Calculated properties

When MoCoSi (F-43m) is calculated with optB88-vdW (remark: doubtful: the smearing may have much effect on the result), the net magnetic moment is 0.00 μB per atom.

We ran r²SCAN on silver indium oxide (AgInO2) (P4/mmm) (remark: doubtful) and found that its density of states within about 0.2 eV of the Fermi level is 0.191 states/eV per atom.

In the lab, Bi4GeTe7 (P-3m1) shows a band gap of 0.21 eV (electrical resistivity). When Bi4GeTe7 (P-3m1) is calculated with HSE, the calculated smallest direct gap is 0.698 eV.

We ran GGA-PBEsol on valentinite (diantimony trioxide) (biaxially strained by +4.5% in the (001) plane) and found that its longest distance from Sb to its first shell of neighbours is 2.064 Å and its strain normal to the (001) plane is -0.350 %.

We ran r²SCAN on HfPb3S9Sn2 (Cmmm) (remark: doubtful) and found that its density of states within about 0.4 eV of the Fermi level is 0.218 states/eV per atom.

We ran GGA-PBEsol on a two-dimensional crystal of tungsten disulphide (WS2) (ε_biax = +0.5% in plane) and found that its calculated smallest direct gap is 1.862 eV.

We ran SevenNet-l3i5 (machine-learned potential) on KLiO6Ta2 (R3m) and found that its lowest optical phonon at the zone centre (negative if imaginary) is -38.37 cm⁻¹.

We ran rev-vdW-DF2 on CoAgAl (I4mm) (+1.6% uniaxial strain along [001], other dimensions held) and found that its mean Fermi velocity is 4.486 10⁵ m/s, its energy relative to the unstrained cell is 1.650 meV/atom and its uniaxial stress, positive in tension is 2.296 GPa.

When calcite-type magnesium carbonate (+3.6% uniaxial strain parallel to [11-20]) is calculated with rSCAN, the energy relative to the unstrained cell is 7.712 meV/atom and the uniaxial stress, positive in tension is 7.722 GPa.

We ran GGA-PBEsol on HfN2Ta (P4/mmm) and found that its density is 14.79 g/cm³, its mean distance to the nearest neighbour is 2.216 Å, its lattice constant a is 3.134 Å, its lattice constant c is 4.431 Å and its mean distance from the Ta site to its 6 nearest neighbours is 2.216 Å.

When MoS2Se2W (P-6m2) (+0.5% uniaxial strain parallel to [1-100]) is calculated with GGA-PBE, the hole mass (harmonic mean over directions) is 0.742 m_e.

When elemental phosphorus (P) (Cmce) is calculated with PBE+D3(BJ), the density of states within about 0.4 eV of the Fermi level is 0.082 states/eV per atom and the highest zone-centre vibration of the computed cell is 461.7 cm⁻¹.

We ran GGA-PBEsol on C2GeRe6Si (P4/mmm) and found that its volume is 13.2 Å³ per atom.

We ran GGA-PBE on Mo5N6W (C2/m) and found that its density of states within about 0.4 eV of the Fermi level is 0.484 states/eV per atom.

When InO6PSr2 (P4/mmm) is calculated with GGA-PBEsol, the formation energy is -2.22 eV per atom.

We ran LDA on Ge2SSe (Pmn21) (+2.4% biaxial strain in the (010) plane, other dimensions held) and found that its energy relative to the unstrained cell is 7.757 meV/atom and its mean in-plane stress, positive in tension is 2.660 GPa.